| Crystal | Space group | Theory | Computed band gap [eV] |
|---|---|---|---|
| BaCaAuBi | F-43m | HSE06 hybrid DFT | 0.6 |